DFT results

In₃BP₄ (No. 215) | GGA-PBE | shear modulus (VRH average): 39.55 GPa | VRH-averaged elastic modulus E: 100.7 GPa | second-order elastic constant C11: 110.7 GPa | second-order elastic constant C12: 55.81 GPa | second-order elastic constant C44: 50.50 GPa
Bi₃SbTe₆ (No. 166) | PET-OMat-S+D3(BJ) (machine-learned potential) | shear modulus (VRH average): 16.97 GPa | VRH-averaged elastic modulus E: 44.37 GPa | highest Γ-point phonon frequency of the simulation cell: 148.5 cm-1 | energy relative to the Pm ordering: -0.072 meV per atom
AlScO₃ (No. 221) | PET-OMat-S (machine-learned potential) | shear modulus (VRH average): 126.6 GPa | VRH-averaged elastic modulus E: 315.4 GPa | second-order elastic constant C11: 384.7 GPa | second-order elastic constant C12: 117.6 GPa | second-order elastic constant C44: 122.2 GPa | Poisson's ratio (Voigt–Reuss–Hill average): 0.246 [observed: AlScO3 (perovskite, Pnma): shear modulus 140 GPa (isotropic aggregate)]
zinc-blende InP (F-43m) | r²SCAN | shear modulus (VRH average): 34.84 GPa | VRH-averaged elastic modulus E: 89.15 GPa | second-order elastic constant C11: 97.34 GPa | second-order elastic constant C12: 52.47 GPa | second-order elastic constant C44: 46.79 GPa [observed: shear modulus 33 GPa, Young's modulus 89 GPa, C11 102.2 GPa (zinc-blende, single crystal, 298 K, average of three measurements, ultrasound velocity), C12 56.1 GPa (298 K), C44 45.6 GPa (zincblende, 300 K)]
MgCdO₂ (No. 123) | PET-OMat-S (machine-learned potential) | shear modulus (VRH average): 63.24 GPa | VRH-averaged elastic modulus E: 164.0 GPa | second-order elastic constant C11: 226.2 GPa | second-order elastic constant C12: 76.88 GPa | second-order elastic constant C13: 98.62 GPa | second-order elastic constant C33: 206.9 GPa
rock salt lanthanum phosphide (No. 225) | PET-MAD-S 1.6 (machine-learned potential) | shear modulus (VRH average): 48.48 GPa | VRH-averaged elastic modulus E: 120.5 GPa | second-order elastic constant C11: 182.8 GPa | second-order elastic constant C12: 25.72 GPa | second-order elastic constant C44: 34.74 GPa
Hf₆WGa₂ (No. 189) | PET-OMat-S (machine-learned potential) | shear modulus (VRH average): 37.79 GPa | VRH-averaged elastic modulus E: 102.0 GPa | second-order elastic constant C11: 158.3 GPa | second-order elastic constant C12: 83.00 GPa | second-order elastic constant C13: 104.3 GPa | second-order elastic constant C33: 124.6 GPa
TiSSe (P3m1), on the lattice of HfSSe | PBE+D3(BJ) | shear modulus (VRH average): 17.10 GPa | VRH-averaged elastic modulus E: 36.79 GPa | second-order elastic constant C11: 79.37 GPa | second-order elastic constant C12: 8.52 GPa | second-order elastic constant C13: -1.74 GPa
cubic lead titanate (No. 221), started as Pm-3m | MACE-MPA-0 (machine-learned potential) | shear modulus (VRH average): 89.14 GPa | VRH-averaged elastic modulus E: 228.8 GPa | total energy with respect to the P4mm structure: 47.41 meV per atom | Poisson's ratio (Voigt–Reuss–Hill average): 0.283 | polycrystalline longitudinal elastic wave velocity v_l: 6.067 km/s | shear sound speed (polycrystalline): 3.335 km/s [observed: PbTiO3 (P4mm): Young's modulus 81 GPa (298 K); PbTiO3 (phase not stated): Poisson's ratio 0.2 (approximate, ceramic with PbTiO3 main phase)]
TaNbSi₄ (No. 3) | MACE-MPA-0 (machine-learned potential) | shear modulus (VRH average): 149.2 GPa | VRH-averaged elastic modulus E: 370.9 GPa | Poisson's ratio (Voigt–Reuss–Hill average): 0.243 | polycrystalline longitudinal elastic wave velocity v_l: 7.741 km/s | shear sound speed (polycrystalline): 4.508 km/s | Debye characteristic temperature from elastic data: 609.7 K
zinc blende mercury telluride | r²SCAN+rVV10 | shear modulus (VRH average): 13.36 GPa | VRH-averaged elastic modulus E: 36.28 GPa | second-order elastic constant C11: 52.37 GPa | second-order elastic constant C12: 37.80 GPa | second-order elastic constant C44: 20.03 GPa | Poisson's ratio (Voigt–Reuss–Hill average): 0.358 [observed: shear modulus 14.6 GPa (290 K, Hill average from single-crystal stiffnesses), Young's modulus 39.4 GPa (290 K, Hill average from single-crystal stiffnesses), C11 54.1 GPa (300 K), C12 36.6 GPa (zinc blende, 300 K), C44 20.4 GPa (single crystal, 290 K), Poisson's ratio 0.35 (290 K, Hill average from single-crystal stiffnesses)]
AgCuAl₆ (No. 123) | EAM (force field) | shear modulus (VRH average): 35.05 GPa | VRH-averaged elastic modulus E: 94.49 GPa | second-order elastic constant C11: 151.9 GPa | second-order elastic constant C12: 69.91 GPa | second-order elastic constant C13: 86.94 GPa | second-order elastic constant C33: 140.8 GPa
Mo₂ZrCN₂ (No. 139) | PET-OMat-S (machine-learned potential) | shear modulus (VRH average): 102.0 GPa | VRH-averaged elastic modulus E: 270.7 GPa | second-order elastic constant C11: 368.2 GPa | second-order elastic constant C12: 273.5 GPa | second-order elastic constant C13: 123.5 GPa | second-order elastic constant C33: 580.1 GPa
cadmium metastannate (CdSnO₃) (No. 155) | GGA-PBEsol | shear modulus (VRH average): 48.86 GPa | VRH-averaged elastic modulus E: 132.5 GPa | second-order elastic constant C11: 242.6 GPa | second-order elastic constant C12: 150.2 GPa | second-order elastic constant C13: 101.8 GPa
Sr₂SnRuO₆ (No. 12) | MACE-MPA-0 (machine-learned potential) | shear modulus (VRH average): 46.69 GPa | VRH-averaged elastic modulus E: 126.1 GPa | Poisson's ratio (Voigt–Reuss–Hill average): 0.351 | polycrystalline longitudinal elastic wave velocity v_l: 5.749 km/s | shear sound speed (polycrystalline): 2.756 km/s | Debye characteristic temperature from elastic data: 389.8 K
TiHfCN (No. 123) | PET-OMAD-S (machine-learned potential) | shear modulus (VRH average): 176.2 GPa | VRH-averaged elastic modulus E: 429.1 GPa | second-order elastic constant C11: 500.4 GPa | second-order elastic constant C12: 188.7 GPa | second-order elastic constant C13: 94.57 GPa | second-order elastic constant C33: 527.7 GPa